Formula & Space group & Case & Theory & Remark & Result \\
\hline
a-Ga-Zn-O (cation ratio Ga:Zn = 1:1) & - & Ga atom (bonded to 4 O; to 5 O without the defect; 1.95 Å from the defect) at an O vacancy (charge +2; the missing O was bonded to 2 Ga and 1 Zn; nearest metals Ga at 1.9 Å, Zn at 2.0 Å, Ga at 2.7 Å, Ga at 3.3 Å and Zn at 3.4 Å) & r²SCAN & such values missed their lab check; a learned potential made the glass & ⁷¹Ga QCC (C_Q) -21.9 MHz; quadrupolar asymmetry 0.70 \\
zinc-blende SiGe & F-43m, No. 216 & Fe at the Si position, an ordered alloy, charge -2, spin 2, about Td symmetry, nucleus: Fe with 4 Ge at 2.43 Å, part of the defect and with the most spin & DD-PBE0 on HSE06 geometries & transition-metal guests' couplings missed their lab check; the orbital term is left out, and may be large & isotropic hyperfine constant a of iron-57 -5.43 MHz; axial component T of the ⁵⁷Fe hyperfine tensor (A∥ = a_iso + 2T) 0.00 MHz \\
one Ta atom on a free-standing trigonal-prismatic (1H) NbS2 monolayer lacking one S atom in the upper face and the S atom directly beneath it & - & - & rev-vdW-DF2 & the same calculation in r2SCAN+rVV10 missed its lab check; includes a lasting relaxation of the sheet; at its deepest site the atom has taken the place of one Nb, which it pushed off & binding energy at the most stable site, relative to the free atom (positive = bound) 7.88 eV; adsorption energy at the most stable site relative to bulk Ta, negative if more stable than the bulk 0.37 eV; energy change from an adatom on the pristine sheet to the most stable site 0.04 eV \\
fluorinated wurtzite ZnO(0001), with 5.6 bridging F per nm² & - & recoil ejection of ZnF from the surface, kick along the outward normal to the group ZnF as a whole with ligands that it shared with its neighbours, which has 3 Zn-O, 1 Zn-F and 2 F-Zn bonds to the surface and whose Zn lies 1.10 Å below the highest atom, 1.08 nm² cell at 0 K, one trajectory after a recoil of 6.233 eV, the departing fragment being the kicked atoms with any ligands that hung on them, less any that have broken away & r2SCAN molecular dynamics & may be off, as the trajectory didn't conserve energy well & peak binding force on the escaping fragment 3.71 eV/Å; upward displacement of the departing fragment at the peak retarding force 0.72 Å \\
Si(110), with one F on each top Si atom & - & etch step (*Si)SiF3 + H2O(g) → *SiH + SiF3(OH)(g) (H2O breaking the last Si-Si back bond; once the site has reacted with 2 F2), 1.25 nm² cell & r2SCAN+rVV10 & may include the relief of strain in an etched pit & new Si-H bond length in the product 1.48 Å \\
C & Fd-3m, No. 227 & substitutional Mn, net spin moment: 1 μB for charge 0, 0 μB for charge -1 & r²SCAN & - & ΔQ in the one-dimensional configuration coordinate diagram (0/-1) 0.17 amu^½ Å; maximum ionic displacement between the 0 and -1 charge states 0.01 Å \\
reaction N2H4* → 2 NH2* on Ru(0001) precovered with 2.9 tmm per nm² & - & 1.02 nm² cell, tmm: trimethylenemethane & rev-vdW-DF2 & this method missed its lab check on clean surfaces' barriers & transition-state energy relative to the adsorbed reactant 0.36 eV; reverse barrier referenced to the products adsorbed separately 2.09 eV; ΔE_TS relative to the clean surface (gas-phase reference for both) 1.13 eV \\
the reaction Si3H8* → SiH3SiHSiH3* + H* on Si-terminated tetragonal WSi2(112) precovered with 4.0 N(CH3)2 per nm² & - & 1.24 nm² cell & r2SCAN+rVV10//rev-vdW-DF2 & the same calculation in rev-vdW-DF2 missed its lab check on clean surfaces' barriers & transition-state energy relative to the adsorbed reactant 1.09 eV; reverse barrier referenced to the products adsorbed separately 1.52 eV; transition-state energy relative to the gas-phase reactant 0.64 eV \\
α-cristobalite SiO2(101) surface with 4.9 NH2 groups per nm² & - & etch step (*O)3Si(OH) + H2O(g) → (*O)2Si(OH)2 + *OH (H2O breaking the Si-O back bond), cell area 1.63 nm² & HSE06-D3(BJ)//r2SCAN+rVV10 with a ωB97M-V cluster correction & not checked against measurements; the surface is metastable, as it has a lower form & adsorption energy E_ads before reaction (negative = exothermic) -0.52 eV; energy of reaction (infinitely separated reactants to product) -0.02 eV \\
Aurivillius-phase SrBi2Ta2O9 & Cmc21 & N on O's site, on the 8b site with 1 Ta neighbours at a mean 1.89 Å, with the pure elements as reservoirs & r2SCAN with HSE06 band edges & not checked against measurements & formation energy with the Fermi level at midgap 4.46 eV; favored charge state for the Fermi level at the gap center 3 e \\
monoclinic P21/c HfO2 co-doped with Ca (6.25%) and Ta (12.5%) on the cation sublattice & - & fully relaxed, single Hf26Ta4Ca2O64 SQS & r2SCAN+rVV10 & - & β 99.2 °; V per cation 34.22 Å3 \\
amorphous Si3N4 slab bearing 4.3 NH2 and 4.3 NH per square nanometer of surface & - & etch step (*N)2(*NH)Si(OH) + H2O(g) → (*N)(*NH)Si(OH)2 + *NH (H2O breaking the Si-N back bond (to *N), with a neighbouring group of the surface as the proton's relay), Si site with initial bond lengths Si-O 1.64 Å and Si-N 1.71, 1.79, 1.86 Å, breaking the 1.86 Å bond, 1.16 nm² cell & r2SCAN+rVV10 & its edge-sharing tetrahedra may be unusually reactive; one patch of a glass that a learned potential made; one site of one small amorphous model; the surface is metastable, as it has a lower form & new Si-O bond length in the product 1.66 Å; shorter of the two new N-H bond lengths in the product 1.02 Å; equilibrium length of the longer new N-H bond in the product 1.02 Å \\
a-In-Zn-O (cation ratio In:Zn = 1:1) & - & Zn atom (bonded to 4 O at 1.92 to 2.03 Å) (the 2nd highest in coupling of 3 such), quenched, defect-free, sample ID 7 & r²SCAN & such values missed their lab check; a learned potential made the glass & zinc-67 quadrupolar coupling C_Q -16.1 MHz; quadrupolar asymmetry 0.52 \\
a-In-Ga-O (cation ratio In:Ga = 1:2) & - & O atom (bonded to 1 In and 2 Ga; 3.50 Å from the defect) at an O vacancy (charge +2; the missing O was bonded to 3 Ga; nearest metals Ga at 2.1 Å, Ga at 2.4 Å, Ga at 2.5 Å, In at 3.2 Å and Ga at 3.3 Å) & r²SCAN & such values missed their lab check; a learned potential made the glass & ¹⁷O QCC (C_Q) 6.54 MHz; quadrupolar asymmetry 0.57 \\
Cp adsorbed on Al/Cu-terminated θ-CuAl2(101) & - & - & rev-vdW-DF2 & - & adsorbate net charge from Bader charge analysis -0.61 e; work function shift on adsorption at 1 adsorbate per 1.41 nm² -0.25 eV; top harmonic vibrational frequency of the adsorbed species 3136 cm^-1 \\
InAl3P4 & P-43m, No. 215 & S at the P position, chemically ordered alloy & DD-RSH-CAM & this method missed its lab check & maximum stable charge state 1 e; lower end of the stable charge-state range 0.00 e \\
amorphous HfSiO4 & - & reaction Si-O + NH3 → Si-NH2 + H-O of one molecule with one Si-O bond, at one 1.62 Å bond picked as typical, with the attacked Si bonded to 4 O, and the leaving O to 2 Si at an angle of 133° to the bond & r2SCAN+rVV10 & barely checked against measurements; a learned potential made the glass; other bonds change too; probably about 0.2 eV too low, to judge by coupled cluster on molecules; the search is unsure in glasses with a metal; a higher saddle may lie on the way; the search may have missed a lower form & relative TS energy ΔE_TS (w.r.t. the gas-phase reactant and guest-free glass) 0.75 eV \\
amorphous In-Ga-Zn oxide (In:Ga:Zn = 2:3:1) & - & Zn atom (bonded to 5 O at 1.92 to 2.23 Å), defect-free, quenched sample 5 & r²SCAN & such values missed their lab check; a learned potential made the glass & zinc-67 quadrupolar coupling C_Q 22.1 MHz; quadrupolar asymmetry 0.85 \\
monoclinic Ga2O3 & - & Fe at the Ga position neighboring the H interstitial, 6-fold O-coordinated Ga site, mean distance 2.00 Å, total magnetic moment 4 μB for q = +2 and 5 μB for q = +1 & HSE & the pair isn't bound at some charges; such energies were too low in their lab check & vertical photoluminescence energy for electron capture at charge +2 2.66 eV \\
reaction SiI2OH* → SiI2* + OH* on Mo/Si-terminated tetragonal MoSi2(110) & - & - & RPBE//rev-vdW-DF2 & - & transition-state energy relative to the adsorbed reactant 1.01 eV \\
HfZrO4 & Pc, No. 7 & Sc at the Hf position neighboring W at the Hf position, polar orthorhombic phase, Hf and Zr in alternate (001) planes, charge 0, spin 1/2, about C1 symmetry, nucleus: Hf with 7 O at 2.03 to 2.26 Å, 3.8 Å from the atom with the most spin & r2SCAN on HSE06 geometries & - & N↑ − N↓ in the atom's Voronoi cell 0.003 electrons \\
the reaction Al(EtCp)(CH3)2* → Al(CH3)2* + (EtCp)* on Al-terminated Ni2Al3(10-11) & - & - & RPBE//rev-vdW-DF2 & this method puts whole depositions too far uphill; an adsorbate's ring lies on the surface, and has nearly left its metal & energy change of the surface reaction, each species adsorbed on its own -0.54 eV \\
SiH2Cl adsorbate on Si-terminated TaSi2(10-12) bearing 6.5 I atoms nm⁻² & - & supercell area of 1.53 nm² & r2SCAN+rVV10//rev-vdW-DF2 & the same calculation in rev-vdW-DF2 missed its lab check on clean surfaces; an adsorbed state may be short-lived; the search may have missed a lower arrangement of the layer & formation energy referenced to gas-phase SiH4, HCl and H2 -0.04 eV; adsorption energy relative to that on the clean surface (positive = destabilized) 1.83 eV \\
hydroxylated anatase TiO2(001), OH_t density = 4.7 nm⁻² (t = terminal) & - & reaction OH* + NH3 → NH2* + H2O (surface group's replacement), 1.28 nm² supercell & transition-state theory on rev-vdW-DF2//r2SCAN+rVV10 & not checked against measurements; a barrierless path may exist; the barrier may be largely the molecule's release from another site; the products lie above the transition state & log10 k_ads→TS (k in s⁻¹) at 300 °C 2.8; log10 k_ads→TS (k in s⁻¹) at 400 °C 4.3 \\